Simulation summary

compound; space group; theory; result
CaY6S8; Fm-3m; r²SCAN; "plasma frequency 4.70 eV; rms Fermi velocity 9.05 ×10⁵ m/s; resistivity times mean free path 20.6 ×10⁻¹⁶ Ω m²"
PdHf3S6; R-3; r²SCAN; resistivity times mean free path along worst axis 252 ×10⁻¹⁶ Ω m²